Computed values

Compound; Space group; Method; Remark; Result
ScZrRuPt; F-43m; PBEsol+DMFT; -; "largest screened d-shell local moment in the paramagnetic phase 0.116 Bohr magnetons; largest instantaneous d-shell magnetic moment 1.473 Bohr magnetons; m*/m_band 1.064"
TaMn3Ge2C2; P3m1; PBEsol+DMFT; -; "largest screened d-shell local moment in the paramagnetic phase 1.712 Bohr magnetons; largest instantaneous d-shell magnetic moment 2.453 Bohr magnetons"
Ba2CuAuO4; P4/mmm; PBEsol+DMFT; doubtful: the run may have ended in a false, metastable or unconverged electronic or spin state; "largest screened d-shell local moment in the paramagnetic phase 0.019 Bohr magnetons; largest instantaneous d-shell magnetic moment 0.468 Bohr magnetons; m*/m_band 1.001"
ZrVN2; Pmma; PBEsol+DMFT; -; "largest screened d-shell local moment in the paramagnetic phase 0.749 Bohr magnetons; largest instantaneous d-shell magnetic moment 1.861 Bohr magnetons; m*/m_band 1.945"